Calculated properties

freestanding 1LG, one impact of a neutral 15 eV Ar atom, incident along the normal, aimed at a point 0.1 Å from the highest C atom, on a line that passes 0.10 Å from C at the top and 1.36 Å from C at the top, slab at 0 K | r²SCAN molecular dynamics (remark: not checked against measurements; one trajectory, not a mean) | number of the slab's bonds left broken 0.00
Br-terminated Si(100)-(2×1) (one Br per dimer atom), one impact of a neutral 5 eV F atom, θ = 0°, impact point 0.1 Å from the uppermost Si atom, impact parameter 0.77 Å to an Br at +2.1 Å and 0.10 Å to an Si at 0 Å relative to the top, Ts = 0 K | r²SCAN molecular dynamics (remark: not checked against measurements; one trajectory, not a mean) | number of the slab's bonds left broken 0.00
bare W(110), one impact of a neutral 25 eV Xe atom, incident along the normal, on a line that passes 0.87 Å from W at the top and 0.84 Å from W 2.1 Å below the top, slab at 0 K | r²SCAN molecular dynamics (remark: not checked against measurements; one trajectory, not a mean) | number of the slab's bonds left broken 0.00